H-adatom-decorated Ni_W in isolated 1L 2H-WSe2 / HSE (remark: the spin is unsure; may be a broken-symmetry spin state; such sites, shapes and spins missed their lab check) / net spin magnetic moment (q = +1) 0.0 μ_B
Cu on Si's site near the interface of pseudomorphic Si0.75Ge0.25 on Si(001), d = 2.0 Å from interface 1 into Si0.75Ge0.25, NN: 4 Si / HSE (remark: one site in one model) / total spin magnetization in charge state -1 0.00 μ_B / nearest-neighbor distance of the Cu atom, to Si, charge state -1 2.289 Å / IAO atomic charge of Cu for the defect in charge state -1 0.67 e
substitutional N on an O site with added H near the amorphous Al2O3/amorphous InGa3Zn2O8 interface, depth in a-InGa3Zn2O8 = 6.3 Å, relative to interface 1 / HSE (remark: one site in one model) / total spin magnetization in charge state 0 0.00 μ_B
V_Al near the Al0.25Ga0.75N/GaN(0001) interface, with the Al0.25Ga0.75N pseudomorphic, 6.1 Å deep in Al0.25Ga0.75N, from interface 2 (N-polar (000-1) GaN against Al0.25Ga0.75N), 4-fold N coordinated / HSE (remark: one site in one model; the defect moves or rebonds away from this site) / total spin magnetization in charge state +2 1 μ_B / d_min(N–N) across the vacancy, q = +2 1.41 Å / maximum Hirshfeld spin moment on a single atom (N), charge state +2 0.43 μ_B
V_O with NH added near the interface between amorphous Al2O3 and β-Ga2O3(-201), β-Ga2O3, d = 1.1 Å from interface 1 / HSE (remark: one site in one model) / total spin magnetization in charge state 0 0.00 μ_B
C on Ga's site with added H near the interface of Si3N4 on the polar faces of GaN, distance from interface 1 5.7 Å, within GaN, (0001) Ga-face in contact with Si3N4 / HSE (remark: one site in one model; the passivant doesn't stay bonded at the defect) / total spin magnetization in charge state +2 0.00 μ_B
near-interface O vacancy with 2 N substituted for 2 O beside it, for amorphous Al2O3 on amorphous SiO2, depth in a-Al2O3 = 1.2 Å, relative to interface 1 / HSE (remark: one site in one model) / total spin magnetization in charge state -2 0.00 μ_B
an O vacancy with added 2 H near the interface of amorphous HfO2 on monolayer WS2, 1.1 Å into the amorphous HfO2 from interface 1 / HSE06+D3(BJ) (remark: one site in one model; the passivant doesn't stay bonded at the defect; the defect moves or rebonds away from this site) / total spin magnetization in charge state +4 0.00 μ_B
interstitial H near the interface of ZrO2/SiO2 on Si(001), 0.7 Å into the amorphous SiO2 from interface 2, the first interface of SiO2 with ZrO2, bonded to 1 O at charge +1, bonded to 2 Zr at charge -1 / HSE (remark: one site in one model; its depth differs with its charge) / total spin magnetization in charge state -1 0.00 μ_B / nearest-neighbor distance of the H atom, to Zr, charge state -1 1.905 Å / IAO atomic charge of H for the defect in charge state -1 -0.21 e
C on Ga's site with added H near the interface of SiO2 on the polar faces of GaN, distance from interface 1 3.7 Å, within GaN, (0001) Ga-face in contact with SiO2 / HSE (remark: one site in one model) / total spin magnetization in charge state 0 0.00 μ_B
V_In near the Al2O3/In-terminated InP(001) interface, at 0.2 Å into InP off interface 1, the cation-terminated InP (001) upper face bordering Al2O3, with bonds to 3 O and 2 P / HSE (remark: one site in one model; a charge may be bound only by the small cell) / total spin magnetization in charge state -2 1 μ_B / d_min(O–O) across the vacancy, q = -2 2.90 Å / maximum Hirshfeld spin moment on a single atom (P), charge state -2 0.34 μ_B
Ge dangling bond (backed by two Si and one Ge) with P in place of the Ge near the interface of SiO2 on relaxed Si0.5Ge0.5(001), at a depth of 0.9 Å in the Si0.5Ge0.5 from interface 1 / HSE (remark: one site in one model) / total spin magnetization in charge state 0 0.00 μ_B / nearest-neighbor distance of the P atom, to Si, charge state 0 2.291 Å / IAO atomic charge of P for the defect in charge state 0 -0.28 e
In on Si's site near the interface of amorphous SiO2 on amorphous InGaZnO4, 5.8 Å into the amorphous SiO2 from interface 2, at a site bonded to 4 O / HSE (remark: one site in one model) / total spin magnetization in charge state +2 1 μ_B / nearest-neighbor distance of the In atom, to O, charge state +2 1.937 Å / IAO atomic charge of In for the defect in charge state +2 1.42 e / maximum Hirshfeld spin moment on a single atom (O), charge state +2 0.55 μ_B
oxygen vacancy near the a-La2O3/a-SiO2 interface, d = 1.5 Å from interface 2 into a-La2O3, local coordination 4 × La / HSE (remark: one site in one model) / total spin magnetization in charge state +1 1 μ_B / d_min(La–La) across the vacancy, q = +1 4.00 Å / maximum Hirshfeld spin moment on a single atom (La), charge state +1 0.29 μ_B
As vacancy near the Al2O3/cation-terminated In0.5Ga0.5As(001) interface, at 7.9 Å into In0.5Ga0.5As off interface 1, the cation-terminated In0.5Ga0.5As (001) upper face bordering Al2O3, with bonds to 2 Ga and 2 In / HSE (remark: one site in one model) / total spin magnetization in charge state -2 1 μ_B / shortest Ga-In distance across the vacancy in charge state -2 2.74 Å / maximum Hirshfeld spin moment on a single atom (Ga), charge state -2 0.19 μ_B
nitrogen substituting for silicon with added hydrogen close to the interface between HfO2 and Si(001), in the silicon layer, 8.2 Å away from interface 2 with HfO2, bottom (001) face / HSE (remark: one site in one model) / total spin magnetization in charge state +2 0.00 μ_B